ordered Hf0.5Zr0.5N [Fdd2] by PBE+rVV10L (remark: doubtful: it includes the strain energy of another functional's geometry) -> total energy with respect to the P-6m2-ordered phase 0.536 meV atom⁻¹
hexagonal magnesium diboride by revPBE -> density of states within about 0.2 eV of the Fermi energy 0.236 states/eV per atom, Fermi-surface average of v_F 8.310 10⁵ m/s
perovskite barium tin oxide by rigid-ion Morse (force field) (remark: without LO-TO splitting) -> top zone-centre optical mode 666 cm⁻¹ [experiment: highest zone-centre phonon = 723 cm⁻¹ (cubic perovskite, single crystal, LO3 mode, flux-grown, far-IR spectroscopy)]
In4GaNAs4 [I-4m2] by PET-OMAD-S (machine-learned potential) -> minimum optical phonon frequency ω_min at the Γ point (imaginary modes negative) 38.74 cm⁻¹
PbSnSeTe [P4/mmm], -3% biaxial strain in the (001) plane by GGA-PBE -> volume per atom 29.9 Å3/atom
IrPt [R-3m], +3% biaxial strain in the (10-10) plane, other dimensions held by GGA-PBEsol -> minimum optical phonon frequency ω_min at the Γ point (imaginary modes negative) 93.07 cm⁻¹
ordered ScIn0.5Ga0.5BN3 [C2] by GGA-PBEsol -> ΔH_f -0.74 eV per atom
HfSnSi2O8 [I-4m2], biaxial ε_∥ = -1%, (001) plane by GGA-PBEsol -> volume per atom 10.6 Å3/atom